DFT results

| Compound | Symmetry | Case | Method | Result |
|---|---|---|---|---|
| Hf2ZrVN4 | Pmmm | on the lattice of Hf2ZrTiN4 | DFT (LDA) | density of states within about 0.2 eV of the Fermi level 0.499 states/eV per atom; spin polarisation near the Fermi level 16.74 %; largest spin moment on one atom 0.634 μB |
| MgAg₂GeS₂Se₂ | Fmm2, no. 42 | - | hybrid DFT (HSE06) | mean electron mass 0.19 m_e |